Mg30CoCrO32 (P4/mmm) by r²SCAN+U => volume 9.3 Å³ per atom